Calculated properties

According to GGA-PBE, a neutral C interstitial in VWMoSi6 (Fmm2) (27-atom cell, from the pure elements) has a defect formation energy of 3.4 eV.

According to r²SCAN, the (001) surface of MoAlB MAB phase (Cmcm) (7.7 Å film) has a surface energy of 3.0 J/m².

At the r²SCAN level, a neutral vacancy (site 2 of 3) in open-framework silicon (Si24) (Cmcm) (36-atom simulation cell) (remark: doubtful) shows a net spin moment of the cell of 1.998 μB.

At the SevenNet-0 (machine-learned potential) level, ZrRuNiSi2 (I-4m2) shows a volume of 15 Å³ per atom.

According to PBE+D3, SnMg2SiN4 (I-4) has a calculated smallest direct gap of 2.658 eV.

According to GGA-PBEsol, TaRu3 (Pm-3m) has a lattice constant a of 3.855 Å.

According to GGA-PBEsol, Sn8AuPd (C222) has a volume of 24 Å³ per atom.

At the GGA-PBEsol level, Al2PtCo(001) surface (P21) (9.4 Å thick) shows a net moment of 0.0 μB per atom.

At the r²SCAN level, Cu3Au-type Pt3V shows a density of states within about 0.4 eV of the Fermi level of 0.880 states/eV per atom, a spin polarisation near the Fermi level of 58.32 % and a largest spin moment on one atom of 1.714 μB. Experimentally, Pt3V (phase not stated) has an ordered moment of 1 μB (for V, 1.7 K, atomically ordered).

At the GGA-PBE level, TlLi3Te3 (Pm-3m) shows an energy of formation of -0.5 eV per atom.

At the PET-OMat-S (machine-learned potential) level, Sn2GeSi7C2 (Cm) shows an energy of formation of 0.3 eV per atom.

According to rSCAN, NbCs2SbO6 (Fm-3m) has a mean electron mass of 0.33 electron masses.

At the GGA-PBEsol level, Heusler SnMnNi2 shows a lattice constant a of 5.962 Å. Measurements on it find a = 6.057 Å (Cu2MnAl type).

At the MEAM (force field) level, face-centered cubic cobalt(110) surface (12.4 Å thick) shows a surface energy of 2.2 J/m². Measurements on Co (Fm-3m) find a mean surface energy of 1.95 J/m² (solid at melting point).

According to GGA-PBEsol, yttrium-site hafnium (7-fold site) in LuY2LaO6 (Pm) (1 in every 6 substituted) has a lattice constant a of 5.778 Å, a lattice constant b of 3.583 Å, a lattice constant c of 6.576 Å, a mean distance from the doped site to its 7 nearest neighbours of 2.187 Å and a change in volume per atom of -1.010 %.

At the vdW-DF-cx level, hafnium-site indium in hafnium titanate (I-4m2) (1 in every 5 substituted) shows a calculated widest gap near the Fermi level of 2.371 eV and a calculated gap between filled and empty levels of 0.000 eV. Experiment gives HfTiO4 (orthorhombic, Pbcn) an optical gap of 3.42 eV (film, annealed, indirect allowed transition, XPS Hf:Ti 0.38:0.62, optical absorption).